SrPdF6 in Fm-3m, +3% biaxial strain in the (001) plane by DFT-PBEsol → frequency of the lowest Γ-point optical mode (negative values denote imaginary frequencies) 22.57 1/cm, average electronic part of the relative permittivity 2.213, isotropically averaged refractive index n(λ → ∞) 1.488, birefringence Δn (ne − no) 0.008
NbTi3Ge2 in I4mm, no. 107 by DFT-PBEsol → frequency of the lowest Γ-point optical mode (negative values denote imaginary frequencies) 115.0 1/cm
KRhF6 in R-3 by DFT-PBEsol → frequency of the lowest Γ-point optical mode (negative values denote imaginary frequencies) 45.02 1/cm
FrLaS2 in P6_3/mmc, no. 194 by PET-MAD-S 1.6+D3(BJ) (machine-learned potential) → frequency of the lowest Γ-point optical mode (negative values denote imaginary frequencies) 30.84 1/cm
HfFeGa5 in P4/mmm, no. 123 by HSE12s → frequency of the lowest Γ-point optical mode (negative values denote imaginary frequencies) 99.02 1/cm
BaSr5SSe3Te2 in Cm, no. 8 by SevenNet-0 (machine-learned potential) → frequency of the lowest Γ-point optical mode (negative values denote imaginary frequencies) 41.96 1/cm
tellurium dioxide in Pmc2_1, no. 26 by HSE06+D3(BJ) → frequency of the lowest Γ-point optical mode (negative values denote imaginary frequencies) -46.19 1/cm
SrMg2F6 in P-31m by DFT-r2SCAN → frequency of the lowest Γ-point optical mode (negative values denote imaginary frequencies) 106.7 1/cm, average electronic part of the relative permittivity 1.956, isotropically averaged refractive index n(λ → ∞) 1.399, birefringence Δn (ne − no) 0.000
WNi2 in Immm, no. 71, (001) biaxial strain, ε∥ = +2%, ε⊥ = 0 by DFT-HSE06 → frequency of the lowest Γ-point optical mode (negative values denote imaginary frequencies) 127.0 1/cm
GaOF in R3m, at 6 GPa by HSE06+D3 → frequency of the lowest Γ-point optical mode (negative values denote imaginary frequencies) 213.0 1/cm
Zr3TiSe2Te6 in P2/m, no. 10 by rVV10 → frequency of the lowest Γ-point optical mode (negative values denote imaginary frequencies) 31.28 1/cm
VWRhNi in Pmmm, no. 47, lattice fixed to that of VWRhPt by MACE-MPA-0 (machine-learned potential) → frequency of the lowest Γ-point optical mode (negative values denote imaginary frequencies) 80.22 1/cm
MgCd2Zn2Te5 in Imm2, no. 44 by PET-OMat-S (machine-learned potential) → frequency of the lowest Γ-point optical mode (negative values denote imaginary frequencies) 31.15 1/cm, average κL at room temperature 4.412 W/m-K, mean phonon thermal conductivity κph at room temperature, excluding phonon-isotope scattering 4.502 W/m-K
In2GaAlP4 in I-4, no. 82 by DFT-r2SCAN → frequency of the lowest Γ-point optical mode (negative values denote imaginary frequencies) 84.28 1/cm, average κL at room temperature 32.21 W/m-K, lattice thermal conductivity perpendicular to the c axis at room temperature 32.78 W/m-K, phonon thermal conductivity along the c-axis at room temperature 31.08 W/m-K, mean phonon thermal conductivity κph at room temperature, excluding phonon-isotope scattering 32.45 W/m-K
Mo2GaC in R3m, no. 160 by HISS → frequency of the lowest Γ-point optical mode (negative values denote imaginary frequencies) 120.0 1/cm
Ga2S2Te in I4_1md, no. 109, (110) biaxial strain, ε = -0.75% by DFT-PBEsol → frequency of the lowest Γ-point optical mode (negative values denote imaginary frequencies) 47.11 1/cm, average electronic part of the relative permittivity 6.910, isotropically averaged refractive index n(λ → ∞) 2.629
germanium disulfide in I-42d, no. 122, (001) biaxial strain, ε∥ = +3%, ε⊥ = 0 by DFT-r2SCAN → frequency of the lowest Γ-point optical mode (negative values denote imaginary frequencies) 94.85 1/cm
In5GaP5As in P3m1, no. 156, (11-20) biaxial strain, ε = +1% by DFT-PBEsol → frequency of the lowest Γ-point optical mode (negative values denote imaginary frequencies) 32.23 1/cm
Ba3MgO in Pm-3m, no. 221, (001) biaxial strain, ε∥ = +2%, ε⊥ = 0 by DFT (LDA) → frequency of the lowest Γ-point optical mode (negative values denote imaginary frequencies) 46.05 1/cm
HfIn2Tl in I-4m2 by DFT-PBEsol → frequency of the lowest Γ-point optical mode (negative values denote imaginary frequencies) 52.34 1/cm
InGa3NP2As in Pmm2, no. 25, (001) biaxial strain, ε = +1.5% by MACE-MPA-0 (machine-learned potential) → frequency of the lowest Γ-point optical mode (negative values denote imaginary frequencies) 71.30 1/cm
Ba3MgO4 in Cmmm, no. 65 by r²SCAN+D3(BJ) → frequency of the lowest Γ-point optical mode (negative values denote imaginary frequencies) -200.6 1/cm, average electronic part of the relative permittivity 3.920, isotropically averaged refractive index n(λ → ∞) 1.980
MgTaCo2 in P4/mmm, +1.6% biaxial strain in the (001) plane, other dimensions held by DFT-r2SCAN → frequency of the lowest Γ-point optical mode (negative values denote imaginary frequencies) 146.9 1/cm
Hf2GaC in R-3m, no. 166, -0.75% strain applied along the [11-20] axis by SevenNet-l3i5 (machine-learned potential) → frequency of the lowest Γ-point optical mode (negative values denote imaginary frequencies) 102.5 1/cm